First-principles data

r²SCAN-D4/SMD//B3LYP-D4 run on the aqueous cleavage of the Si-O bond of SiF2-O in the ring SiF2O(SiH2O) (a cluster model of strained SiO2) by water, 3 further explicit waters, in pure water, an alternative to the lowest path found, associative path (remark: this method missed its lab check; rough, as a constrained structure stands in for a saddle) finished: activation free energy at 25 °C (largest rise from the reactants or any earlier minimum) = 27.7 kJ mol⁻¹
PBE0-D3(BJ)/SMD//B3LYP-D4 run on aqueous cleavage of the Ge-O bond of Ge(OH)2F-OSiH3 (a cluster model of SiGe's oxide) by H2O2 (keeping its O-O bond), associative pathway, 3 additional explicit waters, etchant concentration 1 mol/L (remark: this method missed its lab check) finished: activation free energy at 25 °C (largest rise from the reactants or any earlier minimum) = 49.5 kJ mol⁻¹, log10 k (Eyring, per bond, k in s⁻¹, 25 °C, 1 M etchant) = 4.1
PBE0-D3(BJ)/SMD//B3LYP-D4 run on breaking of the Si–O bond by an aqueous HF2⁻ ion in a Si(NH2)(OH)2-OSiH3 cluster representing silicon oxynitride, associative pathway, 3 additional explicit waters, etchant concentration 1 mol/L (remark: this method missed its lab check; probably overstates the barrier, as another protonated group would leave first) finished: activation free energy at 25 °C (largest rise from the reactants or any earlier minimum) = 63.5 kJ mol⁻¹, log10 k (Eyring, per bond, k in s⁻¹, 25 °C, 1 M etchant) = 1.7
PBE0-D3(BJ)/SMD//B3LYP-D4 run on Si–O scission by H3PO4(aq) in Si(OH)3-OPO(OH)2 (PSG cluster model), extra explicit waters: 3, etchant: 1 M, mechanism: associative, path: alternative to the lowest found (remark: this method missed its lab check) finished: activation free energy at 25 °C (largest rise from the reactants or any earlier minimum) = 43.8 kJ mol⁻¹
ωB97M-V/SMD//B3LYP-D4 run on reaction of the SiO2 model cluster Si(OH)F2-OSi(OH)3 with HF2⁻ and NH4⁺ in water that breaks the Si–O bond, explicit solvation by 3 extra waters, 1 molar etchant in preassociated form, associative channel, distinct from the lowest channel identified (remark: this method missed its lab check) finished: activation free energy at 25 °C (largest rise from the reactants or any earlier minimum) = 43.9 kJ mol⁻¹
LC-ωPBE-D3(BJ)/SMD//B3LYP-D4 run on aqueous cleavage of the P-O bond of [PH(O)2-OPH(O)2]²⁻ by water, alt. to lowest path found, direct mechanism with no adduct intermediate, pure H₂O, 3 additional explicit H₂O (remark: this method missed its lab check; continuum solvation is poor at so high a charge) finished: activation free energy at 25 °C (largest rise from the reactants or any earlier minimum) = 136.2 kJ mol⁻¹
ωB97M-V/SMD//B3LYP-D4 run on Si-O bond breaking by HCl(aq) in SiO2 modeled as a Si(OSiH3)F2-OSiH3 cluster, 3 further explicit waters, etchant at 1 mol/L, its parts already together, a second alternative to the lowest path found, associative path (remark: this method missed its lab check) finished: activation free energy at 25 °C (largest rise from the reactants or any earlier minimum) = 96.9 kJ mol⁻¹
ωB97M-V/SMD//B3LYP-D4 run on Zn-O bond cleavage in Zn(OH)(H2O)2-OIn(OH)2(H2O) (a cluster model for In, Ga, Zn or Sn oxides such as IGZO or ITO) by aqueous H3PO4, plus 3 explicit H2O, etchant conc. 1 M, route beginning with attachment of the incoming group to the metal (remark: this method missed its lab check; the metal has fewer neighbors than in many solids, so may react far more easily than its film; the metal may hold too few waters; ωB97M-V's barriers on metals are below measured ones; forms with a further bridge, which can be much lower, were left out) finished: activation free energy at 25 °C (largest rise from the reactants or any earlier minimum) = 33.3 kJ mol⁻¹, log10 k (Eyring, per bond, k in s⁻¹, 25 °C, 1 M etchant) = 7.0
PBE0-D3(BJ)/SMD//B3LYP-D4 run on wet-etch step in which aqueous F⁻ breaks the Si-H bond on silicon (modeled as the cluster Si(SiH3)3-H), 3 additional explicit water molecules, 1 M etchant, direct pathway without adduct formation (remark: this method missed its lab check) finished: activation free energy at 25 °C (largest rise from the reactants or any earlier minimum) = 132.6 kJ mol⁻¹, log10 k (Eyring, per bond, k in s⁻¹, 25 °C, 1 M etchant) = -10.4
r²SCAN-D4/SMD//B3LYP-D4 run on aqueous cleavage of the Si-Si bond of Si(BH3⁻)(SiH3)(OH)-SiH3 (a cluster model of silicon with boron) by OH⁻, associative pathway, 3 additional explicit waters, etchant concentration 1 mol/L (remark: this method missed its lab check; continuum solvation is poor at so high a charge) finished: activation free energy at 25 °C (largest rise from the reactants or any earlier minimum) = 73.8 kJ mol⁻¹, log10 k (Eyring, per bond, k in s⁻¹, 25 °C, 1 M etchant) = -0.1
ωB97M-V/C-PCM//B3LYP-D4 run on Si-C cleavage by OH⁻(aq) in SiF3-CH2SiH3 (cluster model for SiC or SiCO), associative pathway, 3 additional explicit waters, etchant concentration 1 mol/L (remark: this method missed its lab check) finished: activation free energy at 25 °C (largest rise from the reactants or any earlier minimum) = 132.9 kJ mol⁻¹, log10 k (Eyring, per bond, k in s⁻¹, 25 °C, 1 M etchant) = -10.5
r²SCAN-D4/SMD//B3LYP-D4 run on aqueous-phase Mo–O bond scission in the MoO3 cluster model MoO2(OH)-OMoO2OH by CH3COOH, plus 3 explicit H2O, etchant conc. 1 M, route beginning with attachment of the incoming group to the metal (remark: this method missed its lab check; rough, as its top isn't a saddle; B3LYP-D4 and ωB97M-V disagree, so the saddle may be misplaced; the metal has fewer neighbors than in many solids, so may react far more easily than its film; the metal may hold too few waters; ωB97M-V's barriers on metals are below measured ones; forms with a further bridge, which can be much lower, were left out) finished: activation free energy at 25 °C (largest rise from the reactants or any earlier minimum) = 45.7 kJ mol⁻¹, log10 k (Eyring, per bond, k in s⁻¹, 25 °C, 1 M etchant) = 4.8